First-principles data

PBE0 gives Rb$_{2}$HfF$_{6}$ (rubidium hexafluorohafnate) (I4/m) a formation energy from the elements of -3.56 eV per atom. r²SCAN gives Na2SrTiO4 (I-42m) a magnetization M of 0.00 μ_B/atom. r2SCAN+U predicts that MnVF$_{6}$ (P4$_{2}$nm) has a volume per atom of 13.4 A^3/atom. PBEsol+DMFT at 600 K with a fixed double counting, paramagnetic gives FeAsSe (Pmn21) (double counting: fixed, kelvin: 600) a band gap of the paramagnetic state from DMFT of 0.0 eV, a DMFT mass enhancement of 2.2, a DMFT electronic specific heat coefficient per formula unit of 19.6 mJ/(mol K²), a largest PM-state long-lived site magnetic moment along one axis calculated with DMFT of 0.8 μB and a largest unscreened (instantaneous) local moment along one axis within DMFT of 1.81 μB. In experiments on FeAsSe (arsenopyrite type, P21/c), the band gap is 0.6 eV (ceramic, thermal gap, from resistivity at 600-900 K, resistivity vs temperature). r2SCAN+D4 predicts that Si5Te8I2Br2 (P1) has a lattice energy (E$_{latt}$) of 210.9 kJ mol⁻¹. GGA-PBE predicts that Tc$_{2}$FeAl (Fm-3m) has a formation energy from the elements of -0.13 eV per atom. GGA-PBEsol predicts that K$_{3}$Nb$_{5}$O$_{10}$ (C2) has a formation energy from the elements of -2.45 eV per atom. HSEsol gives K$_{2}$Ag$_{3}$InTe$_{4}$ (P4$_{2}$/mcm) a volume per atom of 30.2 A^3/atom. r²SCAN gives Hf$_{2}$N$_{2}$Te (P-3m1) a magnetization M of 0.00 μ_B/atom. r²SCAN predicts that Li$_{14}$Ba$_{2}$Pt$_{3}$ (R32) (no spin) has a ρ of 4.22 g/cc, a cohesive energy of the solid of 2.53 eV per atom and a density of states at the Fermi level of 0.33 per eV per atom. r2SCAN+rVV10 predicts that PbVO$_{3}$ (I4$_{1}$md) has a ρ of 7.85 g/cc, a formation energy with respect to competing phases of 75 meV/atom, a cohesive energy of the solid of 5.43 eV per atom and a density of states at the Fermi level of 0.22 per eV per atom. r2SCAN+U gives CoO (Cmc21) a magnetization M of 0.00 μ_B/atom. GGA-PBE gives La$_{3}$Ni$_{2}$B$_{2}$N$_{3}$ (I4/mmm) a magnetization M of 0.00 μ_B/atom. r²SCAN gives GdCu$_{4}$Au (F-43m) a largest atom-resolved magnetic moment of 7.06 μB, a saturation magnetization of 0.95 T, a magnitude of the spin polarisation of the Fermi-level density of states of 29 % and a FM stabilisation energy against the most favourable competing order of 0.0 meV per magnetic atom. r²SCAN gives K$_{2}$(AsF$_{6}$)F (C2/m) a volume per atom of 15.8 A^3/atom. evGW0 predicts that BiTeI (bismuth telluroiodide) (P3m1) has a calculated band gap E$_{g}$ of 1.80 eV. As measured, it has an optical gap of 0.46 eV (E parallel to c, possibly direct transition). r²SCAN predicts that BaRh$_{3}$Pb$_{3}$ (R-3m) has a magnetization M of 0.00 μ_B/atom. r2SCAN+D4 gives Pt5C2O2Cl10 (Cm) a formation energy from the elements of -0.58 eV per atom. r2SCAN+rVV10 gives RuTcCl$_{6}$ (P-31m) a volume per atom of 23.2 A^3/atom. optB86b-vdW predicts that W$_{3}$TeSe$_{5}$ (Cm) has a ρ of 9.18 g/cc and a formation energy with respect to competing phases of 15 meV/atom. r²SCAN predicts that Na2ThF6 (P-3) has a ρ of 5.42 g/cc, a formation energy with respect to competing phases of 7 meV/atom and a cohesive energy of the solid of 5.31 eV per atom. r²SCAN predicts that Li2Fe2OSe3 (C2) has a largest atom-resolved magnetic moment of 3.27 μB, a saturation magnetization of 0.00 T and a FM stabilisation energy against the most favourable competing order of -432.1 meV per magnetic atom. r²SCAN predicts that Co$_{2}$Ni$_{3}$Zn$_{5}$ (P4/mmm) has a formation energy from the elements of -0.15 eV per atom. r²SCAN gives Mn$_{3}$Sn$_{2}$Ge (P6/mmm) a ρ of 7.29 g/cc.